formula; symmetry; system; experiment; theory; remark; result
monoclinic Mg3Cd2HgTe6; Cm, monoclinic; V_Te[0] (site 5 of 6), 36-atom simulation cell; -; GGA-PBEsol; -; "calculated widest gap near the Fermi level 1.334 eV; calculated gap between filled and empty levels 1.334 eV"
Si2Te3; -; 2D form; -; HSE; -; "calculated widest gap near the Fermi level 0.680 eV; calculated gap between filled and empty levels 0.000 eV"
Hg2Sb2O7 pyrochlore; -; -; -; HSE; -; "calculated widest gap near the Fermi level 1.482 eV; calculated gap between filled and empty levels 1.482 eV"
MgCdZn4S6; R3; Ga substituting for Cd, 1 in 4; -; GGA-PBEsol; doubtful: the moment doesn't fit the electron count, so bands are partly filled on this k-mesh; "calculated widest gap near the Fermi level 1.896 eV; calculated gap between filled and empty levels 0.000 eV"
monoclinic In6P4AsSb; C2, monoclinic; -; -; SCAN+rVV10; -; "calculated widest gap near the Fermi level 0.369 eV; calculated gap between filled and empty levels 0.369 eV"
rhombohedral BaBiO3; R3, rhombohedral; Ge_Bi (site 2 of 2), 1 out of 8; -; GGA-PBEsol; doubtful; calculated widest gap near the Fermi level 1.181 eV
hexagonal NaLa2C3O9F; P-6m2, hexagonal; S_O (3-fold site), 1 out of 27; -; DD-RSH-CAM; -; "calculated widest gap near the Fermi level 7.287 eV; calculated gap between filled and empty levels 7.287 eV"
kyanite (Al2SiO5); P-1; -; band gap 9.4 eV (kyanite, 300 K, normal-incidence specular reflectance); B3PW91; -; "calculated widest gap near the Fermi level 8.012 eV; calculated gap between filled and empty levels 8.012 eV"
monoclinic ZnN6; C2, monoclinic; Cl_Zn, Cl doping level: 12.5%; -; r²SCAN+D3(BJ)-ATM; -; "calculated widest gap near the Fermi level 2.387 eV; calculated gap between filled and empty levels 0.184 eV"
rhombohedral K2H6PbO6; R-3, rhombohedral; Sn_Pb, 1 out of 4; -; HSE; -; "calculated widest gap near the Fermi level 4.094 eV; calculated gap between filled and empty levels 4.094 eV"
Li2In2STe3; C2; -; -; HSE; -; "calculated widest gap near the Fermi level 2.250 eV; calculated gap between filled and empty levels 2.250 eV"
tetragonal LiAgCl2; P-4m2, tetragonal; -; -; r²SCAN0; -; "calculated widest gap near the Fermi level 5.066 eV; calculated gap between filled and empty levels 5.066 eV"
tetragonal Cs2NbSBr5; I4mm, tetragonal; Bi_S, 1 out of 4; -; HSE; doubtful; "calculated widest gap near the Fermi level 1.269 eV; calculated gap between filled and empty levels 1.269 eV; net spin moment of the cell 1 μB; largest spin moment on one atom 0.697 μB"
MoO2; Fm-3m; P substituting for O, 1 in 32; -; r²SCAN; -; "calculated widest gap near the Fermi level 1.034 eV; calculated gap between filled and empty levels 0.000 eV"
tetragonal MgP2; P43212, tetragonal; -; -; BLYP; -; "calculated widest gap near the Fermi level 1.603 eV; calculated gap between filled and empty levels 1.603 eV"
triclinic Pt3SnSeS7; P1, triclinic; -; -; DD-r²SCANH; -; "calculated widest gap near the Fermi level 1.343 eV; calculated gap between filled and empty levels 1.343 eV"
δ′-SrSiO3; P21/c; -; -; vdW-DF-cx; -; "calculated widest gap near the Fermi level 4.851 eV; calculated gap between filled and empty levels 4.851 eV"
triclinic Li3VOF5; P1, triclinic; -; -; HSE; doubtful; calculated widest gap near the Fermi level 4.382 eV
delafossite AgInO2; R-3m; Te substituting for In, 1 in 7; undoped AgInO2 (α, delafossite, R-3m): band gap 1.9 eV; HSE; -; "calculated widest gap near the Fermi level 1.820 eV; calculated gap between filled and empty levels 0.000 eV"
rhombohedral SnZrCl6; R-3, rhombohedral; -; -; r²SCAN; -; "calculated widest gap near the Fermi level 2.518 eV; calculated gap between filled and empty levels 2.518 eV"
rhombohedral CdCN2; R-3m, rhombohedral; Ni_Cd, 1 out of 8; -; GW (G₀W₀@r²SCAN); -; "calculated widest gap near the Fermi level 3.372 eV; calculated gap between filled and empty levels 3.372 eV"
trigonal RbAgPtF6; P312, trigonal; O_F, O doping level: 5.56%; -; r²SCAN; -; "calculated widest gap near the Fermi level 1.525 eV; calculated gap between filled and empty levels 0.723 eV"
monoclinic Ca4PrB3O10; Cm, monoclinic; -; -; HSE; doubtful; calculated widest gap near the Fermi level 5.005 eV
CdZn2SeTe2; C222; neutral Se-on-Te antisite, 24-atom cell; -; GW (G₀W₀@r²SCAN); -; "calculated widest gap near the Fermi level 0.697 eV; calculated gap between filled and empty levels 0.697 eV"